We ran rev-vdW-DF2//r²SCAN+rVV10 on SiH2(NEt2)2 adsorbed on bare hexagonal La2O3(0001) (molecular adsorption, coverage 0.62 nm⁻²) (remark: not checked against measurements) and found that its electronic adsorption energy ΔE_ads, exothermic negative is -1.53 eV. We ran LAK on r²SCAN geometries on an O atom (bonded to 2 In and 1 Ga; 3.55 Å from the defect) at interstitial H (charge +1; as a hydroxyl; nearest metals Ga at 2.3 Å, In at 2.5 Å, Zn at 2.5 Å, In at 2.8 Å and In at 3.4 Å) in amorphous InGaZnO4 (remark: such values missed their lab check; a learned potential made the glass; includes a lasting rearrangement of the glass) and found that its ¹⁷O quadrupole coupling constant (C_Q) is 4.58 MHz. We ran DD-r²SCAN on the point defect Pd_Ti in tetragonal strontium titanate (I4/mcm, no. 140) (total magnetic moment 0 μB for q = 0 and 1 μB for q = -1) (remark: depends on the cell's size; may include a distortion of the host itself; such values missed their lab check) and found that its photon energy of vertical emission on electron capture at charge 0, if radiative is 0.10 eV, its vertical defect-to-conduction-band transition energy, initial charge -1 is 2.54 eV, its vertical emission energy for radiative hole capture at charge state -1 is 1.21 eV and its vertical photoionisation energy for hole release from charge state 0 is 3.66 eV. When one N2 molecule in SiN:H (Si-rich, amorphous, H content 13 at.%, model Si52N56H16) (lowest-energy interstitial site of one cell, centre 2.39 Å from the nearest pristine host atom, shortest contact with the host N···H 2.32 Å, static configuration) is calculated with r²SCAN+rVV10 (remark: the glass is a bond-switching model; for the intact gas, which may also react with the glass), the total Bader charge of the molecule is -0.07 e, the intramolecular bond length is 1.115 Å, the maximum host-atom displacement is 0.20 Å and the strain energy of the glass network is 0.05 eV. When an O vacancy near the interface of SiO2 on the polar faces of 4H-SiC (5.2 Å into the amorphous SiO2 from interface 1, the Si face, (0001), of 4H-SiC against SiO2, total charge 0, reaction: Si-Si + NH3 → Si-NH2 + H-Si) is calculated with r²SCAN (remark: one path at one site in one model; an end point may not be fully relaxed; not checked against measurements), the relative energy of the final state (zero: separated neutral site and NH3 gas molecule) is -1.49 eV. When the second transition state in the aqueous cleavage of the Si-O bond of Si(C2H5)(CH3)2-OSiH3 (a cluster model of a silylated oxide or low-k film) by OH⁻ (3 further explicit waters, etchant at 1 mol/L, associative path; at this point: Si-O breaks) is calculated with B3LYP-D4/C-PCM, the d(Si–O) for the bond to the leaving group is 2.260 Å and the modulus of the imaginary frequency ω_i is 103 cm^-1. When an O atom (of a hydroxyl; neighbours Ga at 1.96 Å (which has 5 O), Ga at 1.97 Å (5 O); H at 1.005 Å; 1.01 Å from the defect) at interstitial H (charge +1; as a hydroxyl; nearest metals Ga at 2.3 Å, Ga at 2.4 Å, Ga at 2.5 Å, Ga at 2.6 Å and Ga at 3.4 Å) in amorphous Ga-Zn-O with Ga:Zn = 5:1 is calculated with r²SCAN with a full core hole (remark: such values missed their lab check; a learned potential made the glass; includes a lasting rearrangement of the glass), the O K-edge NEXAFS onset shift referenced to the same atom without the defect is 1.49 eV and the shift of the intensity-weighted mean energy of the O K-edge absorption vs. the same atom with the defect absent is 0.97 eV. When neutral aqueous hydrolysis of In(OH)2(H2O)–NHIn(OH)2(H2O) (a cluster mimicking InN) at the In–N bond (model with 3 extra explicit waters, bond hydrolysis in pure water) is calculated with ωB97M-V/SMD//B3LYP-D4 (remark: this method missed its lab check; includes the metal's uptake of water; the metal may hold too few waters; forms with a further bridge, which can be much lower, were left out), the electronic energy of the transition state relative to the separated reactants (In-N breaks and H transfer) is -40.5 kJ/mol and the electronic energy change from the isolated reactants to the product complex is -108.2 kJ/mol. We ran r²SCAN+rVV10 on the etch step (*Ge)3GeH + MeOH(g) → (*Ge)3Ge(OCH3) + H2(g) (MeOH replacing H) on H-terminated Ge(111) (one H per surface Ge atom) (1.25 nm² surface cell) (remark: its k-points omit Γ, so the gap may be too wide) and found that its calculated HOMO–LUMO gap of the thin slab before the step, including surface states is 1.49 eV, its calculated thin-slab band gap including surface states at the transition state is 1.49 eV and its calculated thin-slab E_gap incl. surface states after reaction and desorption of any volatile product is 1.49 eV. When an O atom (neighbours Zn at 1.92 Å (which has 4 O), Zn at 1.93 Å (4 O), Zn at 2.02 Å (3 O), Zn at 2.06 Å (5 O); 3.53 Å from the defect) at an O vacancy (charge 0; the missing O was bonded to 1 Ga and 3 Zn; nearest metals Zn at 1.7 Å, Zn at 1.8 Å, Zn at 1.9 Å, Ga at 3.0 Å and Zn at 3.2 Å) in amorphous Ga-Zn oxide (Ga:Zn = 1:2) is calculated with r²SCAN (remark: not checked against measurements; a learned potential made the glass; includes a lasting rearrangement of the glass; with the core hole its sign may differ), the O 1s binding energy shift without final-state effects, relative to the O average in the defect-free film is -0.46 eV and the change in the atom's initial-state O 1s binding energy on introducing the defect is -0.47 eV. We ran harmonic transition-state theory on optB88-vdW//rev-vdW-DF2 on the reaction Hf(Cp)* + H* → Hf* + CpH* on Hf/N-terminated HfN(100) (remark: the same calculation in rev-vdW-DF2 missed its lab check on barriers; a lower minimum lies just before the saddle; only an estimate, as no saddle converged) and found that its log10 of the site-normalized forward rate constant in s⁻¹ at unit coverages, 200 °C is -10.6, its log10 of the site-normalized forward rate constant in s⁻¹ at unit coverages, 300 °C is -6.5 and its log10 of the site-normalized forward rate constant in s⁻¹ at unit coverages, 400 °C is -3.7. We ran r²SCAN on the (B_Be + B_Be) complex in wurtzite beryllium oxide (charge 0, C1 symmetry, local vibrational mode: the 2nd highest of 2, shared by the defect's B and B) (remark: its lab check passed, but had no case like this; may lie within the host's longitudinal optical band) and found that its mode frequency (harmonic) is 1102 cm^-1 and its harmonic LVM frequency with the defect's B pair as ¹⁰B–¹⁰B instead of ¹¹B–¹¹B is 1135 cm^-1. We ran HSE on the (Ge_Zr + N_O) complex in monoclinic zirconia (P2_1/c, no. 14) (charge 0, spin 1/2, on the O site with 3 Zr at a mean 2.09 Å, about C1 symmetry, nucleus: N with 1 Ge at 1.93 Å and 2 Zr at 2.25 to 2.28 Å, part of the defect and with the most spin) (remark: this charge is never the stable one) and found that its ¹⁴N isotropic hyperfine coupling constant is 24.9 MHz, its ¹⁴N anisotropic hyperfine constant b (A∥ = a + 2b) is 38.9 MHz, its C_Q(¹⁴N) is 5.28 MHz, its asymmetry of the EFG tensor is 0.86, its net spin within the atom's Voronoi cell is 0.901 electrons and its s contribution to the site's PAW-sphere spin magnetisation is 0.020 electrons. When the point defect Zn_In in bixbyite indium oxide (In site with O coordination number 6 and average bond distance 2.19 Å, supercell moment 1 μB for charge 0, 0 μB for charge -1, metastable atomic arrangement for charge 0) is calculated with DD-r²SCAN (remark: the same atoms are lower as another defect; the host also self-traps holes; such barriers missed their lab check, and real ones can be far lower), the hole capture barrier from Marcus theory (initial charge state -1) is 0.02 eV. When PtF4 adsorbed on the Pt(111) surface is calculated with detailed balance with unit sticking on rev-vdW-DF2 (remark: this method missed its lab check on binding energies), the base-10 logarithm of the desorption rate constant in s⁻¹ at 200 °C is -11.7, the base-10 logarithm of the desorption rate constant in s⁻¹ at 300 °C is -6.8 and the base-10 logarithm of the desorption rate constant in s⁻¹ at 400 °C is -3.4. We ran r²SCAN with semicore states on an O atom (bonded to 1 In and 2 Ga at 1.86 to 2.09 Å) in a-In–Ga–Zn–O with cation ratio In:Ga:Zn = 3:2:1 (no defects, quench #5) (remark: such values missed their lab check; a learned potential made the glass) and found that its ¹⁷O quadrupole coupling constant (C_Q) is 4.81 MHz. We ran r²SCAN on the (B_C + B_Si) complex in 4H-silicon carbide (P6_3mc, no. 186) (4H polytype, charge 0, on the C site with 4 Si at 1.89 Å and the Si site with 4 C at 1.89 to 1.90 Å, atom: C with 1 B at 1.64 Å and 3 Si at 1.92 to 1.93 Å, 1.6 Å from the defect) and found that its ground-state q_Bader(C) is -2.58 e and its Bader charge difference Δq of C (defective minus pristine crystal) is 0.15 e. We ran RPBE-D3//r²SCAN+rVV10 on the SiH3Cl/monoclinic HfO2(-111) adsorption system, bare surface (coverage 0.76 per nm², reacted: split into SiH3 (on O) and Cl (on Hf), 1 Si-Cl bond opened) (remark: not checked against measurements; other products may be lower) and found that its adsorption energy with surface reaction, referenced to the gas-phase molecule (exothermic negative) is -1.81 eV. When gaseous NbCl4(OtBu)⁻ (doublet, anion of: (tert-butoxo)tetrachloroniobium) is calculated with ωB97X-D3(BJ), the Hirshfeld charge of the niobium atom is 0.62 e, the least positive chlorine partial atomic charge (Hirshfeld) is -0.40 e, the highest net charge on an individual chlorine atom from Hirshfeld population analysis is -0.32 e, the total Hirshfeld charge of the OC(CH₃)₃ fragment is -0.20 e, the Nb Hirshfeld spin population is 0.81 and the lowest Hirshfeld spin population among the chlorine atoms is 0.04. We ran r²SCAN on an O atom (neighbours Ga at 1.80 Å (which has 4 O), Ga at 1.85 Å (4 O), Zn at 2.11 Å (4 O); 2.68 Å from the defect) at an O vacancy holding one H (charge -1; as H on metal; the missing O was bonded to 2 Ga and 1 Zn; nearest metals Ga at 1.4 Å, Ga at 2.1 Å, Zn at 2.6 Å, Ga at 2.9 Å and Ga at 3.1 Å) in a-In–Ga–Zn–O with cation ratio In:Ga:Zn = 1:2:1 (remark: not checked against measurements; a learned potential made the glass; it may ionize in a larger cell; metals trap two of the electrons, and in HSE06 such forms are almost never as stable as charge +1; without the cell's charged background, about 0.2 eV higher per unit of positive charge; with the core hole its sign may differ) and found that its O 1s binding energy shift without final-state effects, relative to the O average in the defect-free film is -0.45 eV and its change in the atom's initial-state O 1s binding energy on introducing the defect is -1.04 eV. When W substitution for Si at the (101) TB in MnP-type NiSi (solute on the Si site 3.2 Å away from the interface plane, boundary area of 1.01 nm² per solute atom) is calculated with r²SCAN (remark: not checked against measurements), the E_seg relative to a substitutional site in bulk NiSi (negative if bound) is -0.36 eV. When an In atom (bonded to 5 O; 3.84 Å from the defect) at an O vacancy holding one H (charge -1; as H on metal; the missing O was bonded to 4 In; nearest metals In at 1.7 Å, In at 1.8 Å, In at 2.2 Å, In at 2.4 Å and Zn at 3.2 Å) in amorphous In-Ga-Zn oxide (In:Ga:Zn = 5:1:3) is calculated with r²SCAN (remark: not checked against measurements; a learned potential made the glass; it may ionize in a larger cell; metals trap two of the electrons, and in HSE06 such forms are almost never as stable as charge +1; without the cell's charged background, about 0.2 eV higher per unit of positive charge; with the core hole its sign may differ), the In 1s binding energy shift without final-state effects, relative to the In average in the defect-free film is -0.45 eV and the change in the atom's initial-state In 1s binding energy on introducing the defect is -0.07 eV. When a top Mg atom (originally bonded to 5 F) carrying 1 dmae (the surface has 1 F fewer; dmae = 2-dimethylaminoethoxide) on MgF2(110) (1.58 nm² cell) is calculated with r²SCAN+rVV10, the Bader atomic charge of Mg is 1.79 e, the total ligand charge by Bader partitioning is -0.83 e, the outward relaxation of the Mg atom is 0.23 Å, the shortest bond length between the Mg atom and the surface is 1.99 Å and the number of remaining Mg–surface bonds is 5. We ran HSE on Re on Mg's site in MgO (Fm-3m) (charge +2, spin 3/2, about Oh symmetry, nucleus: Mg with 6 O at 2.05 to 2.15 Å, 3.04 Å from the atom with the most spin, mean of 12 alike) (remark: the isotropic part lacks core polarization) and found that its ²⁵Mg principal hyperfine coupling constant of smallest magnitude is -0.36 MHz, its intermediate-magnitude principal value of the ²⁵Mg hyperfine tensor is -0.37 MHz and its largest-magnitude ²⁵Mg A-tensor eigenvalue is -0.83 MHz.